Calculated properties

rhombohedral HgCd3S3Se (R3m, no. 160), same cell size and shape as HgZn3S3Se by GGA-PBEsol -> lowest zone-centre optic mode frequency (negative when imaginary) -33.03 cm-1
rhombohedral Mg2CdZnSe4 (R3m, no. 160) by r2SCAN meta-GGA -> lowest zone-centre optic mode frequency (negative when imaginary) 31.13 cm-1, ε∞ (isotropic average) 5.249, long-wavelength refractive index n∞ averaged over polarisation directions 2.291